Computed values

MgAu6Zn5 (Immm)
functional: r2SCAN meta-GGA
worst-axis resistivity scaling figure of merit ρ0 × λ: 11.0 ×10⁻¹⁶ Ω m²

Rb2U3PuO12 (R-3m)
functional: r2SCAN+U
atomic volume: 19.8 Å³ per atom

Ba2ZnSnSe5 (Cmc2_1)
functional: r2SCAN+rVV10 shifted to the HSE06 gap
refractive index extrapolated to infinite wavelength: 2.72
high-frequency dielectric constant: 7.39
refractive index n (λ = 589 nm): 2.83
long-wavelength birefringence: 0.051
birefringence at 589 nm: 0.268
photon energy hν at the 1 per micron onset of direct absorption: 0.78 eV

Sc3Ni2Ge3 (Cmcm)
functional: r2SCAN meta-GGA
average Bader charge of Sc: 1.56 e
average Bader charge of Ni: -0.77 e
average Bader charge of Ge: -1.04 e

Y2AgIn (P4/mmm)
functional: r2SCAN meta-GGA
spectral reflectance R(λ) at 450 nm: 47 %
spectral reflectance R(λ) at 550 nm: 50 %
spectral reflectance R(λ) at 633 nm: 55 %
spectral reflectance R(λ) at 650 nm: 55 %

Pd8Ge2Sb (C2/m)
functional: r2SCAN meta-GGA
DOS at the Fermi level: 0.40 per eV per atom

La3Mg2Ge4 (C2/m)
functional: r2SCAN meta-GGA
volume-normalized absorption cross section of a small nanosphere in water (400–700 nm): 12 μm²/μm³
volume-normalized absorption cross section of a small nanosphere in water (700–1350 nm): 4.5 μm²/μm³

Ba7Br2Cl12 (P-6)
functional: r2SCAN+rVV10
effective mass of conduction electrons within the a–b plane: 0.70 mₑ
electron effective mass along c: 0.57 mₑ

Hg2PCl (Pmma)
functional: r2SCAN+rVV10
mean Hg Bader volume: 26.4 Å3
mean P Bader volume: 23.7 Å3
mean Cl Bader volume: 29.9 Å3

K6CdF12 (R-3)
functional: r2SCAN meta-GGA
atomic volume: 19.2 Å³ per atom

Mo4Al3 (I4/mmm)
functional: r2SCAN meta-GGA
average Bader charge of Mo: -0.58 e
average Bader charge of Al: 0.78 e

Rh3Zn2Ga (Cmmm)
functional: r2SCAN meta-GGA
elastic constant C44: 111 GPa
elastic constant C55: 111 GPa
elastic constant C66: 69.9 GPa

C12H8MnN10 (P-1)
functional: r2SCAN+rVV10
formation energy: 0.13 eV atom⁻¹

Sc6WO12 (R-3)
functional: r2SCAN meta-GGA
occupation n_3d per Sc atom: 1.2
normalized first moment of the occupied Sc 3d projected density of states about the VBM: -2.38 eV
occupation n_5d per W atom: 3.0
normalized first moment of the occupied W 5d projected density of states about the VBM: -4.36 eV
occupation n_2p per O atom: 4.9
normalized first moment of the occupied O 2p projected density of states about the VBM: -1.99 eV

MnPd2Au (P4/mmm)
functional: r2SCAN meta-GGA
dNN(Mn–Pd): 2.78 Å
dNN(Pd–Au): 2.78 Å

Eu2Ni12P7 (P-6)
functional: r2SCAN meta-GGA
d(log moment)/d(log volume): 0.01
modulus of hydrostatic compression: 166 GPa